DFT results

- MgCd4ZnSe6 (magnesium cadmium zinc selenide) [#156]: DFT-PBEsol harmonic mean of the directional hole effective masses 0.230 m₀, VRH shear modulus G 15.91 GPa, E_VRH 43.33 GPa, C11 73.29 GPa, C12 43.08 GPa
- KLaSn2O6 (potassium lanthanum tin oxide) [#44]: DFT-r2SCAN harmonic mean of the directional hole effective masses 1.649 m₀
- AgCuCdSnSe2S2 [#1]: r2SCAN+rVV10 (remark: doubtful: the gap is so narrow that the bands may be inverted) harmonic mean of the directional hole effective masses 0.391 m₀
- YCuOTe [P4/nmm]: LDA (VWN) (remark: doubtful) harmonic mean of the directional hole effective masses 0.394 m₀
- Cs3Rb2AuSb2 [R-3m]: DFT-PBEsol harmonic mean of the directional hole effective masses 0.869 m₀, VRH shear modulus G 7.05 GPa, E_VRH 18.37 GPa, C11 29.10 GPa, C12 12.02 GPa
- Na2K2SSe [#99]: AK13 (remark: doubtful) harmonic mean of the directional hole effective masses 3.241 m₀
- SnPbYI7 (tin lead yttrium iodide) [#8]: DFT-PBEsol harmonic mean of the directional hole effective masses 1.733 m₀, VRH shear modulus G 7.87 GPa, E_VRH 19.34 GPa, Poisson's ratio νH in the Hill approximation 0.229, vL (polycrystal) 2.034 km s⁻¹
- Li2ZnCl2Br2 [#65]: DFT-PBEsol (remark: doubtful) harmonic mean of the directional hole effective masses 0.786 m₀
- KNaMgSiS4 [#23]: r2SCAN+D3(BJ)-ATM harmonic mean of the directional hole effective masses 1.201 m₀, ω_max(Γ) of the simulation cell 520.9 cm^-1
- CsBeAs [C2/m]: DFT-PBEsol (remark: doubtful) harmonic mean of the directional hole effective masses 0.362 m₀
- Li2ZnPbO4 [I-42m]: DFT-PBEsol harmonic mean of the directional hole effective masses 0.673 m₀, VRH shear modulus G 28.29 GPa, E_VRH 75.49 GPa, C11 116.5 GPa, C12 84.95 GPa
- Be3CdTe4 (beryllium cadmium telluride) [#8]: DFT (LDA) harmonic mean of the directional hole effective masses 0.349 m₀, mixing enthalpy with respect to P63mc CdTe and P63mc BeTe 59.63 meV/atom
- CsRb2RhF6 (cesium rubidium rhodium fluoride) [#148]: DFT (LDA) (remark: doubtful) harmonic mean of the directional hole effective masses 8.634 m₀
- CsRbPb2I6 (cesium rubidium lead iodide) [#31]: DFT-r2SCAN harmonic mean of the directional hole effective masses 0.923 m₀, VRH shear modulus G 6.30 GPa, E_VRH 16.28 GPa, ω_max(Γ) of the simulation cell 116.8 cm^-1, mixing enthalpy with respect to Pnma CsPbI3 and Pnma RbPbI3 -0.094 meV/atom, Poisson's ratio νH in the Hill approximation 0.292
- CdZn3Se2STe [Cm]: DFT-r2SCAN harmonic mean of the directional hole effective masses 0.296 m₀
- CaHgF4 [P4/nmm], 2 + 2 superlattice: DFT-r2SCAN (remark: doubtful) harmonic mean of the directional hole effective masses 3.875 m₀
- LuClI2 [P21/m]: HSE06+D3(BJ) (remark: doubtful) harmonic mean of the directional hole effective masses 0.718 m₀
- PtSe6Br2 [#2]: DFT-PBEsol harmonic mean of the directional hole effective masses 0.823 m₀
- Ca4Si2SeS7 [Pm]: DFT-r2SCAN harmonic mean of the directional hole effective masses 1.045 m₀, ω_max(Γ) of the simulation cell 544.6 cm^-1, mixing enthalpy with respect to Ama2 Ca2SiS4 and Ama2 Ca2SiSe4 12.98 meV/atom
- Al3AsSb2 [#119]: DFT (LDA) harmonic mean of the directional hole effective masses 0.171 m₀
- RbHI2 [#140]: DFT-r2SCAN (remark: doubtful) harmonic mean of the directional hole effective masses 0.885 m₀
- Mg5HgO6 [Amm2]: BLYP+D3(BJ) harmonic mean of the directional hole effective masses 1.633 m₀
- Sr2RuH6 (strontium ruthenium hydride) [#225]: DFT-PBEsol (remark: doubtful) harmonic mean of the directional hole effective masses 5.891 m₀
- BeCdGeS4 [I-4]: DFT (LDA) harmonic mean of the directional hole effective masses 0.427 m₀